DFT results

| Crystal | Symmetry | Case | Theory | Remark | Result |
|---|---|---|---|---|---|
| ZrTl3Cd3 | R3m | 2 + 2 superlattice | DFT (r2SCAN) | - | V/N 25.5 Å³ per atom |
| CoRhPt4 | Cmme | 2 + 2 superlattice | DFT (r2SCAN) | - | total magnetic moment per atom 0.68 μB per atom |
| Rb2SrCaAs2 | P-4m2 | - | DFT (r2SCAN) | - | C33 35.41 GPa; C44 5.17 GPa; isotropic Poisson ratio (VRH) 0.301; v_L (polycrystal) 3.208 km s⁻¹; speed of sound (shear waves, polycrystal) 1.711 km s⁻¹; Debye temperature Θ_D from the average sound velocity 170.1 K |
| Ag2AlGaS4 | P3m1 | 2 + 2 superlattice | hybrid DFT (HSE06) | - | V/N 18.7 Å³ per atom |
| orthorhombic Cu₂AgIn | Pmmn, No. 59 | - | DFT-PBEsol | - | mass density 9.678 g/cc; average nearest-neighbor distance 2.672 angstrom; lattice constant a 4.455 angstrom; cell parameter along the b axis 5.813 angstrom; length of lattice vector c 4.635 angstrom; mean bond length at the Cu site for 12-fold coordination 2.767 angstrom |
| tetragonal Co₂HfSiGe | I4mm, No. 107 | superlattice, 1/1 stacking | PBEsol+DMFT | - | maximum long-time d-shell magnetic moment in the paramagnetic phase 0.149 μ_B; highest instantaneous on-site magnetic moment of the d electrons 1.364 μ_B; mass enhancement factor 1.269 |
| Nb2Mo4Co3Ru3 | Pmm2 | 1 + 1 superlattice | DFT-PBEsol | - | mass density 10.47 g/cc; average nearest-neighbor distance 2.635 angstrom; lattice constant a 2.742 angstrom; cell parameter along the b axis 13.04 angstrom; length of lattice vector c 4.656 angstrom; mean bond length at the Ru site for 12-fold coordination 2.701 angstrom |
| orthorhombic Ta₂AsP | Pmm2, No. 25 | superlattice, 2/2 stacking | DFT (LDA) | doubtful: it includes the strain energy of another functional's geometry | E_f -0.78 eV per atom |
| triclinic Li₂AgAuP₄ | P1, No. 1 | superlattice, 1/1 stacking | DFT-PBEsol | - | mean bond length at the Ag site for 2-fold coordination 2.414 angstrom |
| tetragonal Ta₅VAu₂ | P4̄m2, No. 115 | - | PBEsol+DMFT | - | maximum long-time d-shell magnetic moment in the paramagnetic phase 1.133 μ_B; highest instantaneous on-site magnetic moment of the d electrons 2.129 μ_B; mass enhancement factor 1.445 |
| tetragonal ErPS₄ | I4₁/amd, No. 141 | - | DFT-PBEsol | - | E_f -0.91 eV per atom |
| monoclinic Ti₆InSn | P2₁/m, No. 11 | superlattice, 2/2 stacking | MACE-MPA-0 (machine-learned potential) | - | V/N 18.1 Å³ per atom |